DD-PBE0 on HSE06 geometries gives a Ca substitutional on Y (Ca_Y) in cubic Y2O3 (Ia-3) (q = 0, S = 1/2, 6-fold coordinated Y site with a mean O–Y distance of 2.28 Å, approximate C1 symmetry) (remark: a lower, rearranged state exists) a net spin on all the Ca atoms of 0.00 electrons, a net spin on all the O atoms of 1.02 electrons and a net spin on all the Y atoms of -0.02 electrons.

dielectric-dependent range-separated hybrid r²SCAN gives As_W defect in a free-standing 2H-WSe2 monolayer (remark: a charge is only barely stable; such values missed their lab check) a transition level above valence band (-1/-2) of 2.51 eV, a transition level below conduction band (-1/-2) of 0.07 eV and a transition level relative to the vacuum level (-1/-2) of -3.26 eV.

rev-vdW-DF2 predicts that the reaction Al(hfac)(CH3)2* → Al(hfac)(CH3)* + CH3* on Al/Cu-terminated θ-CuAl2(101) (hfac: hexafluoroacetylacetonate) (remark: this method puts whole depositions too far uphill) has a reaction energy (each species adsorbed separately) of -0.34 eV.

HSE06 predicts that interstitial O near the interface of amorphous ZrO2 on amorphous Al2O3 (1.5 Å into the amorphous Al2O3 from interface 1, bonded to 1 Al + 3 Zr at charge +2, bonded to 3 Al + 1 Zr at charge -2) (remark: one site in one model; this method missed its lab check) has an isotropic O-17 hyperfine coupling of the atom with the most spin (charge state -1) of -56.3 MHz.

r²SCAN molecular dynamics gives the recoil ejection of Ga from the surface of adsorbate-free amorphous InGaZnO4 (single recoil event of 14.85 eV, Ga knocked outward at 0° to the surface normal, starting 1.28 Å below the highest atom, 4 Ga-O bonds to the substrate, 1.16 nm² supercell at 0 K) (remark: a learned potential made the glass) a force pulling the Ga back (at 77.22 fs) of 1.81 eV/Å, a force pulling the Ga back (at 94.13 fs) of 1.54 eV/Å, a force pulling the Ga back (at 109.13 fs) of 1.36 eV/Å and a force pulling the Ga back (at 130.13 fs) of 0.74 eV/Å.

binary-encounter-Bethe (BEB) theory on G0W0 levels//ωB97X-D3(BJ) gives gaseous HfCl(OMe)2 (name: chlorodimethoxohafnium) (remark: not checked against measurements) an electron-impact ionization rate coefficient (Maxwellian electrons, kT = 2 eV) of 9.5e-16 m³/s, an electron-impact ionization rate coefficient (Maxwellian electrons, kT = 3 eV) of 5.4e-15 m³/s, an electron-impact ionization rate coefficient (Maxwellian electrons, kT = 5 eV) of 2.9e-14 m³/s and an electron-impact ionization rate coefficient (Maxwellian electrons, kT = 10 eV) of 1.3e-13 m³/s.

r2SCAN gives cubic ScN (Fm-3m) (tensile loading in the [100] direction, uniaxial stress state) (remark: past the first instability in r2SCAN) a transverse strain (perpendicular to the load and to [010], at 5% tensile strain) of -0.9 %, a transverse strain (perpendicular to the load and to [010], at 7.5% tensile strain) of -1.3 %, a transverse strain (perpendicular to the load and to [010], at 10% tensile strain) of -1.7 %, a transverse strain (perpendicular to the load and to [010], at 12.5% tensile strain) of -2.0 %, a transverse strain (perpendicular to the load and to [010], at 15% tensile strain) of -2.3 % and a transverse strain (perpendicular to the load and to [010], at 17.5% tensile strain) of -2.5 %.

r²SCAN ΔSCF on r²SCAN+rVV10 geometries gives a surface O atom (bonded to Hf, and to Hf of the adsorbate; accepting an H bond from O; level with the adsorbate-free surface's top heavy atom) beside the adsorbed product of the step O-Hf(C5H5)(NMe2)2* + O → O-Hf(C5H5)(NMe2)(NMeCH2)* + OH (earlier: HfCp(NMe2)3 binds at O-H and loses NMe2 as HNMe2) on hydroxylated m-HfO2(-111) slab with 2.3 singly coordinated and 2.3 bridge-bonded OH groups per nm² of surface (areal coverage of 0.76 per square nanometer) (remark: its lab check passed, but had no case like this; the product may have lower forms) a core-level O 1s binding energy (from the vacuum level of the adsorbate-free surface, calibrated to one measured line) of 534.64 eV, a core-level O 1s binding-energy shift (relative to the substrate's own line) of -0.57 eV, an initial-state part of the O 1s shift (relative to the substrate's own line) of -0.54 eV and a final-state (screening) part of the O 1s shift (relative to the substrate's own line) of -0.03 eV.

r2SCAN predicts that aluminum-doped ZnSe (F-43m) with a dopant concentration of 6.9×10²⁰ atoms/cm³ (3.12% of the zinc replaced) (host at its undoped r2SCAN lattice constants, with an ordered array of neutral impurities) (remark: not checked against measurements; rough, as the carriers share unlike valleys) has a mean linear lattice strain if the cell were freed of 0.303 %, a linear lattice strain per dopant density of 4.41 Å³ and a theoretical change in the band gap from the dopants' lattice strain alone of -0.039 eV.

RPBE on rescaled r²SCAN geometries gives a free-standing 2.32 nm thick (0001) film of VSi2 (P6222) (11 atomic layers, 300 K, current along [11-20]) (remark: not checked against measurements) a ballistic conductance per width of 9.63 G₀/nm, a ballistic conductance per cross-sectional area of 0.318 ×10¹⁵ S/m², a ratio to the bulk's ballistic conductance per area of 0.764, a ratio to the bulk's conductivity (at the same constant relaxation time) of 0.669 and a share of the ballistic conductance in the majority spin channel of 47 %.

LAK on r²SCAN geometries gives an O atom (bonded to 1 Ga and 2 Zn; 2.90 Å from the defect) at an O vacancy (charge 0; the missing O was bonded to 1 Ga and 3 Zn; nearest metals Zn at 1.4 Å, Ga at 1.6 Å, Zn at 2.4 Å, Zn at 2.6 Å and Zn at 3.3 Å) in a-In–Ga–Zn–O with cation ratio In:Ga:Zn = 1:3:6 (remark: such values missed their lab check; a learned potential made the glass; includes a lasting rearrangement of the glass) a quadrupole coupling C_Q of ¹⁷O of 5.31 MHz.

LAK on r²SCAN geometries predicts that an O atom (bonded to 1 In and 2 Ga at 1.83 to 2.19 Å) in In-Ga-O in the amorphous phase (In:Ga at. ratio 1:5) (defect-free quenched configuration #5) (remark: such values missed their lab check; a learned potential made the glass) has a quadrupole coupling C_Q of ¹⁷O of 4.92 MHz.

LAK on r²SCAN geometries predicts that an O atom (bonded to 1 In, 1 Ga and 1 Zn; 3.54 Å from the defect) at interstitial H (charge +1; as a hydroxyl; nearest metals Ga at 2.5 Å, Zn at 2.6 Å, Zn at 2.8 Å, In at 2.9 Å and In at 2.9 Å) in a-In–Ga–Zn–O with cation ratio In:Ga:Zn = 2:3:1 (remark: such values missed their lab check; a learned potential made the glass) has a quadrupole coupling C_Q of ¹⁷O of 4.85 MHz.

r2SCAN predicts that P bound to the Si vacancy in orthorhombic IrSi (Pnma) (P coordination: 6 Ir + 2 Si) has a vibrational energy ħω of P in the fixed host (lowest of three modes) of 37 meV, a vibrational energy ħω of P in the fixed host (middle of three modes) of 43 meV and a vibrational energy ħω of P in the fixed host (highest of three modes) of 46 meV.

HSE06 predicts that H interstitial in amorphous In-Si-O (In:Si = 5:1) (number of atoms: 155, sample index: 3, Fermi level: CBM, reference: ½H2) (remark: a learned potential made the glass; not checked against measurements; includes a lasting rearrangement of the glass) has a formation energy at the most stable site (charge -1, as a hydroxyl beside two trapped electrons) of -0.54 eV.

HSE06 ΔSCF on r²SCAN geometries predicts that the In-Mg pair (In_Ga–Mg_Ga) in wurtzite GaN (P63mc) (charge -1, atom: Mg with 4 N at 2.02 to 2.04 Å, part of the defect) (remark: such values missed their lab check, which had only other elements; the frozen core may make Mg's shifts 10 to 20% too large) has a core-level Mg 2p binding-energy shift (relative to Mg on Ga's site at charge -1) of -0.04 eV.

r²SCAN+rVV10 gives the etch step (*Ge)Ge(OH)3 + H(g) → *Ge• + GeH(OH)3(g) (H• breaking the last Ge-Ge back bond) on Ge(111), with one H on each top Ge atom (1.25 nm² cell) a zero-point correction to the reaction energy (from the separated reactants to the separated products) of 0.19 eV.

binary-encounter-Bethe (BEB) theory on G0W0 levels//ωB97X-D3(BJ) gives gaseous IrF(CO) (name: carbonylfluoroiridium) (remark: not checked against measurements) an electron-impact ionization rate coefficient (Maxwellian electrons, kT = 2 eV) of 2.2e-16 m³/s, an electron-impact ionization rate coefficient (Maxwellian electrons, kT = 3 eV) of 1.9e-15 m³/s, an electron-impact ionization rate coefficient (Maxwellian electrons, kT = 5 eV) of 1.3e-14 m³/s and an electron-impact ionization rate coefficient (Maxwellian electrons, kT = 10 eV) of 6.7e-14 m³/s.

r²SCAN+rVV10 predicts that Pr-doped polar orthorhombic ZrO2 (Pca2₁) with Pr on 6.25% of cation sites and charge-compensating vacancies on 1.56% of O sites (cell relaxed to zero stress, single Zr30Pr2O63 SQS, all units switched together through Pbcm, oxygen penetrating the cation planes) (remark: 4f levels left out) has a volume per cation site (at the transition state) of 33.76 Å³ and a theoretical band gap (at the transition state) of 3.8 eV.

r²SCAN+rVV10 predicts that the reaction Sn-O-H* + SiH3(NiPr2) → Sn-O-SiH3* + HNiPr2 (next cycle's ligand exchange; following O-H* + SnCl4 → O-SnCl3* + HCl and then O-SnCl3* + H2O → O-SnCl2(OH)* + HCl and then O-SnCl2(OH)* + H2O → O-SnCl(OH)2* + HCl and then O-SnCl(OH)2* + H2O → O-Sn(OH)3* + HCl; the grafted Sn is bonded to one O and one OH of the surface) on α-cristobalite SiO2(101) surface with 4.9 single silanol groups/nm² (simulation box cross-sectional area: 1.63 nm2) (remark: this method missed its lab check on barriers; a barrierless path may exist; the starting surface has a lower form) has an activation barrier (from the adsorbed state) of 0.11 eV and a transition-state energy (relative to the separated reactants) of -0.71 eV.

HISS predicts that N substituting for O near the a-HfO2/a-InGa3Zn2O8 interface (1.5 Å into the amorphous InGa3Zn2O8 from interface 1, at a site bonded to 2 Ga + 1 Hf, Fermi level at the VBM of amorphous InGa3Zn2O8, against N2 molecules and O2 molecules) (remark: one site in one model; not checked against measurements) has a formation energy (charge 0) of 4.90 eV and a formation energy (charge -1) of 7.63 eV.

RPBE//rev-vdW-DF2 gives adsorbed WOF4 reacting with adsorbed Si to give adsorbed WOF3 plus adsorbed SiF on the Si-terminated (112) surface of tetragonal WSi2 precovered with 14.5 Si per nm² (slab area 1.24 × 10⁻¹⁴ cm² per cell) (remark: an adsorbed state may be short-lived; the surface itself rearranges; the layer rearranges into a higher form than its reference, and a lower one may exist; the search may have missed a lower arrangement of the layer) an activation barrier from the separately adsorbed reactants of 0.95 eV.

RPBE predicts that N interfacial diffusion along the coincidence boundary between Ir(111) and 3C-SiC(111) terminated by Si (4:3 surface unit cells, twist angle 30°, in-plane strain in SiC of 1.9% and 1.9%) (remark: the same calculation in r2SCAN missed its lab check; an idealized interface) has a segregation energy from its most stable site in bulk Ir (negative if bound) of -1.68 eV.

r²SCAN+rVV10 predicts that the reaction Zr-O + NH3 → Zr-NH2 + H-O of one molecule with one Zr-O bond in non-crystalline ZrSiO4 (after reaction at a representative 2.19 Å Zr–O bond, attacked Zr with 7 O neighbours, leaving O with 1 Si and 2 Zr at 102°, 105° to the bond) (remark: a learned potential made the glass; other bonds change too) has a distance from the attacked Zr to the leaving O of 3.72 Å, a distance from the attacked Zr to the molecule's N of 2.17 Å, a distance from the molecule's N to the transferred H of 2.80 Å and a distance from the leaving O to the transferred H of 0.98 Å.

CCSD(T)//ωB97X-D3(BJ) gives the homogeneous gas-phase protolytic reaction between Ga(C2H5)(CH3O)2 and CH3OH producing Ga(CH3O)3 and C2H6 a reaction enthalpy at 298 K of -57.0 kJ/mol.

HSE06 ΔSCF on r²SCAN+rVV10 geometries predicts that a surface Ti atom (bonded to 6 O; 1.4 Å below the adsorbate-free surface's top heavy atom) beside the adsorbed product of the step O-H* + Ti(OEt)4 → O-Ti(OEt)3* + EtOH on hydroxylated anatase TiO2(001), with 4.7 terminal OH per nm² (coverage 0.78 per nm²) (remark: its lab check passed, but had no case like this; the real surface's full reconstruction is left out; the product may have lower forms; less sure for a transition metal in a compound) has a core-level Ti 2p3/2 binding-energy shift (relative to the substrate's own line) of -0.48 eV.

r2SCAN predicts that Cl bound to the Ni vacancy in trigonal Al3Ni2 (P-3m1) (remark: not checked against measurements; the lowest interstitial has a host atom off its site, which may take a high barrier to reach; in the undisturbed crystal it would dissolve less, bind to vacancies much more strongly and perhaps move faster) has a log10 of the vacancies per host atom needed to trap half of the Cl (100 °C) of -19.9, a log10 of the vacancies per host atom needed to trap half of the Cl (400 °C) of -10.9 and a log10 of the vacancies per host atom needed to trap half of the Cl (800 °C) of -6.7.

TASK on r²SCAN geometries gives MgZnO2 (Pmc2₁) containing 6.6×10²⁰ cm⁻³ Ge dopants on Zn sites (Ge occupancy of 3.12% of the Zn sites) (ordered alloy, periodic neutral dopants, undoped r2SCAN lattice, site symmetry m, no SOC) (remark: not checked against measurements; another form is close in energy, and other methods may prefer it) a dopant scattering potential for electrons (rms matrix element times cell volume, between states 0.56 Å⁻¹ apart and 0.78 eV from the band edge) of 210 eV Å³.

DD-PBE0 on HSE06 geometries predicts that the O-S pair (O_As–S_As) in zinc-blende GaAs (F-43m) (charge +1, spin 1/2, about Cs symmetry, nucleus: As with 4 Ga at 2.45 to 2.46 Å, 6.23 Å from the atom with the most spin, mean of 2 alike) (remark: this charge is never the stable one; rough, as it's sensitive to the k-mesh) has a quadrupole coupling eQVzz/h of ⁷⁵As of -7.46 MHz.

r2SCAN gives an O atom (bonded to 1 In and 3 Zn; 2.64 Å from the defect) at an O vacancy (charge +2; the missing O was bonded to 1 In, 1 Ga and 2 Zn; nearest metals Zn at 2.2 Å, Ga at 2.3 Å, Zn at 2.4 Å, In at 2.6 Å and Zn at 3.4 Å) in a-In–Ga–Zn–O with cation ratio In:Ga:Zn = 2:1:3 (remark: such values missed their lab check; a learned potential made the glass) a quadrupole coupling C_Q of ¹⁷O of 3.00 MHz and a field-gradient asymmetry η of 0.19.

LAK on r²SCAN geometries predicts that an O atom (neighbours In at 2.08 Å (which has 5 O), In at 2.12 Å (5 O), In at 2.12 Å (6 O); 2.32 Å from the defect) at an O vacancy (charge +2; the missing O was bonded to 3 In and 1 Ga; nearest metals In at 2.4 Å, In at 2.5 Å, In at 2.5 Å, Ga at 2.5 Å and Ga at 3.2 Å) in amorphous In-Ga-Zn oxide (In:Ga:Zn = 1:4:1) (remark: such values missed their lab check; a learned potential made the glass; includes a lasting rearrangement of the glass) has a quadrupole coupling C_Q of ¹⁷O of 4.52 MHz and a field-gradient asymmetry η of 0.64.

HSE06-D3(BJ)//r²SCAN+rVV10 gives the reaction Al(CH3)3(g) + H* → Al(CH3)2* + CH4(g) (exchange with a surface group; the two bonds swap partners) at a surface Si atom on 3C-SiC(001)-2×1:H (slab model with a 1.52 nm² lateral cell) (remark: not checked against measurements) an activation barrier (from the adsorbed state) of 1.31 eV, a transition-state energy (relative to the separated reactants) of 0.68 eV, a reverse barrier (from the adsorbed products) of 1.63 eV and an overall barrier (largest rise from any state to a later one, desorption included) of 1.31 eV.